Calculated properties

We ran DFT-r2SCAN on V_O containing one H in amorphous In_5Ga_1Zn_6O_x (charge state +1, H–Zn bond lengths 1.74, 1.75 and 1.91 Å, nearest H–O distance 2.73 Å) (remark: a learned potential made the glass; this method's wavenumbers just missed their lab check) and found that its highest-frequency H vibrational mode (harmonic) is 1335 1/cm and its Bader charge on H is -0.48 e.

When wz-ZnO:Li,Al with 16.7% Li and 16.7% Al as percentages of all cation sites (zero pressure, one Zn32Li8Al8O48 SQS) is calculated with DFT-HSE06 (remark: the same calculation in r2SCAN+rVV10 missed its lab check), the in-plane optical dielectric constant (perpendicular to c) is 3.35 and the high-frequency dielectric constant parallel to the c axis is 3.41.

We ran HSE06 on r2SCAN geometries on an O atom (bonded to 3 Ga; 3.82 Å from the defect) at an O vacancy holding two H (charge +2; as one H on metal and a hydroxyl; the missing O was bonded to 2 In and 1 Zn; nearest metals In at 2.0 Å, In at 2.3 Å, Zn at 2.7 Å, Ga at 3.4 Å and Ga at 3.6 Å) in non-crystalline InGaZnO4 (remark: such values missed their lab check; a learned potential made the glass; the structure isn't a minimum in HSE06) and found that its C_Q(¹⁷O) is 5.20 MHz.

When the reaction [C2H3O2]* + HfI4 → I* + [C2H3O2]HfI3 at a full inhibitor layer of acetic acid (bound by AcOH + OH* → C2H3O2* + H2O; 3.4 per nm²), less one molecule per cell, on non-crystalline SiO2 with 4.1 surface OH groups per square nanometer (supercell area 1.45 nm², p_gas = 10 Pa) is calculated with transition-state theory on optB88-vdW//r2SCAN+rVV10 (remark: not checked against measurements; one patch of a glass that a learned potential made; the slab has a lower form; with estimated vibrations), the log10 of the surface reaction rate constant relative to the adsorbed state, k in s⁻¹, T = 250 °C is -3.0.

We ran PBEsol ΔSCF on r2SCAN+rVV10 geometries on a Cl atom (bonded to 2 Al of the surface) of the adsorbed product of the step MoCl4* → MoCl3* + Cl* (earlier: MoCl5 dissociates at its bond to Cl) on pristine aluminum (111) substrate (coverage 0.91 × 10¹⁴ cm⁻²) (remark: its lab check passed, but had no case like this; the product may have lower forms) and found that its Cl 2p3/2 core-electron binding energy (CEBE) from EF on a scale anchored to one measured line is 199.17 eV.

When the gas-phase silylation Al(CH3CH(CH3)O)(CH3)2 + SiH4 → Al(CH3CH(CH3)O)(SiH3)(CH3) + CH4 is calculated with ωB97M-V//ωB97X-D3(BJ) (remark: not checked against measurements), the molar reaction enthalpy ΔrH at T = 298 K is 4.3 kJ/mol, the reaction Gibbs energy ΔrG at 100 °C and 1 bar is 9.3 kJ/mol, the reaction Gibbs energy ΔrG at 200 °C and 1 bar is 10.4 kJ/mol, the reaction Gibbs energy ΔrG at 300 °C and 1 bar is 11.7 kJ/mol and the reaction Gibbs energy ΔrG at 400 °C and 1 bar is 12.9 kJ/mol.

We ran transition-state theory on HSE06-D3(BJ)//r2SCAN+rVV10 with a ωB97M-V cluster correction on the etch step (*Ge)(*GeH)(*Si)Si(OH) + H2O(g) → (*GeH)(*Si)Si(OH)2 + *GeH (H2O breaking the Si-Ge back bond) on Si0.5Ge0.5(100)-(2×1):H (one H per dimer atom) (silicon atom with starting bonds of 1.66 Å to oxygen, 2.36 Å to silicon and 2.40 and 2.47 Å to germanium, losing the 2.40 Å bond, 1.22 nm² simulation cell) (remark: r2SCAN+rVV10 missed its lab check on barriers; one random arrangement of the alloy) and found that its decadic logarithm of the barrier-crossing frequency per vacant site in s⁻¹ from the gas at 1 Torr and 25 °C is -16.5, its decadic logarithm of the barrier-crossing frequency per vacant site in s⁻¹ from the gas at 1 Torr and 250 °C is -8.8, its decadic logarithm of the barrier-crossing frequency per vacant site in s⁻¹ from the gas at 1 Torr and 600 °C is -4.5, its log10 k (k in s⁻¹, reaction from the adsorbed state, 25 °C) is -13.9, its log10 k (k in s⁻¹, reaction from the adsorbed state, 250 °C) is -3.3 and its log10 k (k in s⁻¹, reaction from the adsorbed state, 600 °C) is 2.4.

When the reaction CH2CHCHCCH2* → CH2CCHCCH2* + H* on Mo(111) is calculated with optB88-vdW//rev-vdW-DF2 (remark: not checked against measurements), the reaction energy at infinite separation of the adsorbed species is -0.18 eV.

When polar Pca2₁ HfO2 containing Gd on 12.5% of cation sites together with compensating O-site vacancies on 3.12% of O sites ((001) film, 0% biaxial strain, Hf28Gd4O62 SQS cell, single domain, axis 1 = long axis, axis 3 ∥ P (fluorite reference)) is calculated with DFT-r2SCAN (remark: not checked against measurements), the elastic constant C11 is 333 GPa, the elastic constant C22 is 375 GPa, the elastic constant C33 is 381 GPa, the elastic constant C23 is 130 GPa, the elastic constant C13 is 110 GPa and the elastic constant C12 is 139 GPa.

When monoclinic (P21/c) Hf0.5Zr0.5O2 with Te on 3.12% of the cation sites (stress-free, one quasi-random Zr16Hf15TeO64 cell) is calculated with r2SCAN+rVV10, the O effective coordination number is 3.4 and the mean bond length around O is 2.135 angstrom.

When the gas-phase ion-pair formation e⁻ + Si(NMe2)2(OMe) → Si(NMe2)2⁺ + OCH3⁻ + e⁻ is calculated with ωB97M-V//ωB97X-D3(BJ) (remark: not checked against measurements), the Eth (thermochemical, 0 K) is 8.83 eV.

When the gas-phase dissociative electron attachment e⁻ + (CH2SiH2)2 → C2H7Si2 (SMILES [CH]1[SiH2]C[SiH2]1) + H⁻ (parent molecule: 1,3-disilacyclobutane) is calculated with B2GP-PLYP-D3(BJ)//ωB97X-D3(BJ) (remark: not checked against measurements), the Eth (thermochemical, 0 K) is 3.60 eV.